DFT results

wet OH⁻ etch of the Si-O bond of Si(OH)$_{3}$-OAl(OH)$_{3}$⁻ (Al-silicate cluster), plus 3 explicit H2O, etchant conc. 1 M, proceeding associatively; PBE0-D3(BJ)/SMD//B3LYP-D4 (remark: this method missed its lab check; continuum solvation is poor at so high a charge; includes the metal's uptake of water; the metal may hold too few waters; forms with a further bridge, which can be much lower, were left out); G(INT2, adduct) − G(separated reactants) at 25 °C 63.2 kJ mol⁻¹